compound & system & functional & remark & spontaneous polarisation along c, taken as half the switched charge [μC cm⁻²] \\
\hline
noncentrosymmetric orthorhombic Pca2₁ polymorph of ZrO$_2$ & (101) film, biaxial strain ε = +3%, uniform switching, tetragonal pathway & DFT (r2SCAN) & not checked against measurements; the tetragonal structure is distorted & 37.0 \\